First-principles data

| Compound | System | Functional | Remark | Bulk modulus (Voigt–Reuss–Hill average) [GPa] | Hill average of the shear modulus, μH [GPa] |
|---|---|---|---|---|---|
| ZrO2 in the polar orthorhombic Pca2_1 structure doped with Ge at 6.25% of cation sites and containing uncompensated O vacancies at 1.56% of O sites | zero stress, one Zr30Ge2O63 special quasirandom structure (SQS) | r²SCAN+rVV10 | not checked against measurements | 190 | 95 |
| polar orthorhombic HfO2 (space group 29) with a cation-site Ti fraction of 12.5% | zero stress, one Hf28Ti4O64 special quasirandom structure (SQS) | r²SCAN | not checked against measurements | 164 | 106 |
| polar Pca2₁ ZrO2 containing Cd on 6.25% of cation sites together with compensating O-site vacancies on 3.12% of O sites | zero stress, one Zr30Cd2O62 special quasirandom structure (SQS) | r²SCAN | not checked against measurements | 196 | 92 |
| polar orthorhombic (Pca21) HfO2 with Pb on 3.12% of the cation sites and compensating vacancies on 1.56% of the O sites | stress-free, one quasi-random Hf31PbO63 cell | PBEsol | not checked against measurements | 205 | 106 |